Formula; Symmetry; Method; Result; measured
Ba₈Bi₃C₆H₆Te₃I₄F₁₅; P3, No. 143; rev-vdW-DF2; "density 5.25 g/cm³; energy above competing phases 30 meV/atom"; -
La₄LuBiV₆O₂₄; I4̄m2, No. 119; r²SCAN; "density 5.12 g/cm³; energy above competing phases 14 meV/atom; cohesive energy 6.36 eV/atom"; -
ScGaTi₂Ta₂O₁₂; Cmm2, No. 35; r²SCAN; "density 6.41 g/cm³; energy above competing phases 30 meV/atom; cohesive energy 6.81 eV/atom"; -
LiLaY₂; R3̄m, No. 166; r²SCAN; "density 4.19 g/cm³; cohesive energy 3.32 eV/atom; states at Fermi level 0.921 per eV per atom"; -
CaSb₂Te₄; R3̄m, No. 166; r2SCAN+rVV10; "density 5.70 g/cm³; energy above competing phases 42 meV/atom; cohesive energy 3.13 eV/atom"; -
potassium metavanadate; C2/c, No. 15; r2SCAN+rVV10; "density 2.49 g/cm³; energy above competing phases 42 meV/atom; cohesive energy 5.41 eV/atom"; KVO3 (orthorhombic, Pbcm): density = 2.9 g/cm³ (directly measured)
AlTeF; Pbca; r2SCAN+rVV10; "density 4.02 g/cm³; energy above competing phases 217 meV/atom; cohesive energy 4.19 eV/atom"; -
Cu₃ZnRe₆AsTe₃S₇; R3c, No. 161; r²SCAN; "density 7.19 g/cm³; energy above competing phases 83 meV/atom; cohesive energy 4.58 eV/atom"; -
Au4Cd3Zn; P4/mmm; r²SCAN; "density 13.71 g/cm³; energy above competing phases 5 meV/atom; cohesive energy 2.51 eV/atom; states at Fermi level 0.23 per eV per atom"; -
Ni₃CoO₄; Pm3̄m, No. 221; r2SCAN+U; "density 6.68 g/cm³; energy above competing phases 7 meV/atom"; -
YIn₁₁N₁₂; Pmc2₁, No. 26; r2SCAN+rVV10; "density 6.72 g/cm³; energy above competing phases 25 meV/atom; cohesive energy 4.07 eV/atom"; -
Sc8Bi7Se; Fm-3m; r²SCAN; "density 7.50 g/cm³; energy above competing phases 28 meV/atom; cohesive energy 4.12 eV/atom; states at Fermi level 0.26 per eV per atom"; -
WIrB₄; Pmma, No. 51; r²SCAN; "density 12.47 g/cm³; energy above competing phases 11 meV/atom; cohesive energy 6.93 eV/atom; states at Fermi level 0.24 per eV per atom"; -
Li3Ti4Pd2Pt2In3Sn; Cm; r2SCAN+rVV10; "density 8.61 g/cm³; energy above competing phases 12 meV/atom; cohesive energy 4.45 eV/atom"; -
Os2IrSi4; I41/a; r²SCAN; "density 11.06 g/cm³; energy above competing phases 153 meV/atom; cohesive energy 6.38 eV/atom; states at Fermi level 0.55 per eV per atom"; -
NaLiPdH6; F-43m; r2SCAN+rVV10; "density 2.60 g/cm³; energy above competing phases 124 meV/atom; cohesive energy 2.51 eV/atom"; -
InSnI₃; R3c, No. 161; r2SCAN+rVV10; "density 4.67 g/cm³; energy above competing phases 57 meV/atom; cohesive energy 2.53 eV/atom"; -
Li₃Cu₃Ta₂Te₈; R3m, No. 160; r²SCAN; "density 5.50 g/cm³; energy above competing phases 34 meV/atom; cohesive energy 3.70 eV/atom"; -
Sc₃TaS₇; R3̄, No. 148; r²SCAN; "density 3.78 g/cm³; energy above competing phases 61 meV/atom; cohesive energy 5.47 eV/atom"; -
LiInSi; F4̄3m, No. 216; r2SCAN+rVV10; "density 4.15 g/cm³; energy above competing phases 39 meV/atom; cohesive energy 3.23 eV/atom"; -
L12 MnPt₃; -; r²SCAN; "density 17.79 g/cm³; energy above competing phases -40 meV/atom; cohesive energy 5.56 eV/atom; states at Fermi level 0.72 per eV per atom"; -
TiMoSi₄; Cccm, No. 66; r²SCAN; "density 5.20 g/cm³; cohesive energy 5.24 eV/atom; states at Fermi level 0.484 per eV per atom"; -
ScNbB4; Immm; r²SCAN; "density 5.30 g/cm³; energy above competing phases 16 meV/atom; cohesive energy 6.81 eV/atom; states at Fermi level 0.13 per eV per atom"; -
NaTaO2; P-6m2; r²SCAN; "density 8.99 g/cm³; energy above competing phases 36 meV/atom; cohesive energy 6.10 eV/atom"; -
delafossite AuAlO₂; R3̄m, No. 166; r2SCAN+rVV10; "density 9.63 g/cm³; energy above competing phases 19 meV/atom; cohesive energy 5.44 eV/atom"; -
NpNbO6; R-3; r²SCAN; "density 5.99 g/cm³; energy above competing phases 120 meV/atom; cohesive energy 6.11 eV/atom"; -
ReGaSi; P4/nmm, No. 129; r²SCAN; "density 11.56 g/cm³; energy above competing phases -43 meV/atom; cohesive energy 5.34 eV/atom"; -
BaSrErSbO₆; Cm, No. 8; r2SCAN+rVV10; "density 7.10 g/cm³; energy above competing phases 15 meV/atom"; -
Nd₂BeO₄; Pna2₁, No. 33; r²SCAN; "density 7.09 g/cm³; energy above competing phases 21 meV/atom"; -
Tl₂InGaTe₄; I4̄2m, No. 121; r2SCAN+rVV10; "density 7.21 g/cm³; energy above competing phases 3 meV/atom; cohesive energy 3.01 eV/atom"; -
Li₂Ca₆Sc₄O₁₁; Pmmm, No. 47; r²SCAN; "density 3.46 g/cm³; energy above competing phases 118 meV/atom; cohesive energy 5.71 eV/atom; states at Fermi level 0.15 per eV per atom"; -
Ca2Bi2Te2S3; P-3m1; r2SCAN+rVV10; "density 5.60 g/cm³; energy above competing phases 29 meV/atom; cohesive energy 3.90 eV/atom"; -